Task: estimate the DFT-r2SCAN result for AlC2P in P-4m2.
Answer: atomic volume 10 Å³/atom

Q: What does DFT-r2SCAN give for PtAu3 in R-3m?
A: The D_calc is 19.33 g/cm^3, the energy above the convex hull of competing phases is 10 meV per atom, the energy of cohesion is 3.98 eV per atom and the N(E_F) is 0.37 per eV per atom.